Computed values

wurtzite GaN with Ca on 16.7% of the cation sites and Zr on 16.7% of the cation sites, stress-free, one quasi-random Ga32Ca8Zr8N48 cell, lowest unconstrained path found for polarization reversal in 48 formula units by r²SCAN+rVV10 => V‡ per cation site 26.27 Å^3, transition-state c/a ratio 1.600, calculated band-gap energy (at the transition state) 1.99 eV